AlTi$_2$O$_5$ [Cmcm] by r²SCANh → largest site-resolved magnetic moment 0.31 Bohr magnetons, net magnetization 0.00 T, FM stabilisation energy against the most favourable competing order -2 meV per magnetic atom